First-principles data

At the PBEsol level, Cs2HgPo2 (C2/m) (+1.5% uniaxial strain along [001]) shows a direction-averaged optical dielectric constant of 6.028. According to r2SCAN, monoclinic ScSb₂SeS₃Br (Cm) has a direction-averaged optical dielectric constant of 8.415 and a polarization-averaged long-wavelength refractive index of 2.901. At the PBEsol level, tetragonal ordered KAl₀.₅Ga₀.₅Se₂ (I-4) shows a direction-averaged optical dielectric constant of 5.178, a polarization-averaged long-wavelength refractive index of 2.276 and a birefringence (ne − no) of -0.077. At the r2SCAN level, LuSeH (P-6m2) shows a direction-averaged optical dielectric constant of 8.208 and a polarization-averaged long-wavelength refractive index of 2.865. According to r2SCAN, monoclinic ordered Ga₂Se₀.₅S₁.₅Te (Cm) has a direction-averaged optical dielectric constant of 5.961 and a polarization-averaged long-wavelength refractive index of 2.442. According to r2SCAN, triclinic ordered K₀.₂₅Rb₀.₇₅IBr₀.₅Cl₀.₅ (P1) has a direction-averaged optical dielectric constant of 3.162 and a polarization-averaged long-wavelength refractive index of 1.778. According to PBEsol, cubic NbCoSi (F-43m) (remark: doubtful) has a direction-averaged optical dielectric constant of 22.53, a direction-averaged lattice contribution to the thermal conductivity at 300 K of 38.99 W/(m K), a mean κ_lat of the monoisotopic crystal at T = 300 K of 39.24 W/(m K) and a polarization-averaged long-wavelength refractive index of 4.747. According to r2SCAN, cubic CoPSe (cobalt phosphoselenide) (P2₁3) has a direction-averaged optical dielectric constant of 19.17, a polarization-averaged long-wavelength refractive index of 4.378 and a birefringence (ne − no) of 0.000. According to r2SCAN+D3(BJ), tetragonal K₃Zn₂F₇ (I4/mmm) has a direction-averaged optical dielectric constant of 2.165, a polarization-averaged long-wavelength refractive index of 1.471 and a birefringence (ne − no) of -0.007. At the r2SCAN level, orthorhombic MgGePAs (I2₁2₁2₁) (using the MgSnPAs cell parameters) (remark: doubtful) shows a direction-averaged optical dielectric constant of 10.28 and a polarization-averaged long-wavelength refractive index of 3.205. According to HLE16, monoclinic B₃AlP₃Sb (Cm) (remark: doubtful) has a direction-averaged optical dielectric constant of 9.024 and a polarization-averaged long-wavelength refractive index of 3.004. At the PBEsol level, CdIn2SiAs2P2 (Fmm2) (remark: doubtful) shows a direction-averaged optical dielectric constant of 12.77 and a polarization-averaged long-wavelength refractive index of 3.574.